Calculated properties

HSEsol predicts that monoclinic La₂MnNiO₆(0 1 0) (5.4 Å slab) has a conduction band minimum below the vacuum level of 4.23 eV.
HLE17 predicts that Be1 P2(0 0 1) (P2₁/c) (6.9 Å slab) has a conduction band minimum below the vacuum level of 4.47 eV.
HISS predicts that the (001) surface of Cs2AgCl (Cmcm) (9.8 Å film) has a conduction band minimum below the vacuum level of 1.64 eV.
HSE06+D3(BJ) predicts that a sheet of InSbTe3 (Pnma) (4 layers) has a conduction band minimum below the vacuum level of 4.29 eV.
r2SCAN meta-GGA gives Ba1 Se2 Zn1(1 0 1) (P4₂/m) (12.8 Å slab) a conduction band minimum below the vacuum level of 3.02 eV.
HSEsol predicts that As4 Ga3 In2 P1(1 0 0) (Imm2) (8.2 Å slab) has a conduction band minimum below the vacuum level of 3.82 eV.
r2SCAN meta-GGA gives Ge substituting for Si in a sheet of SiP (1 in 32) a conduction band minimum below the vacuum level of 4.52 eV.
r²SCAN+D3(BJ) gives Bi2 O7 Ti2(1 1 0) (C2/m) (11.2 Å slab) a conduction band minimum below the vacuum level of 3.29 eV.